Compound  Space group  Case  Method  E_surf [J m⁻²]
Rh2Ge  Pnma, No. 62  (210) slab  r²SCAN  1.68
Fe5Ir  Cmmm, No. 65  (001) slab  r²SCAN  2.55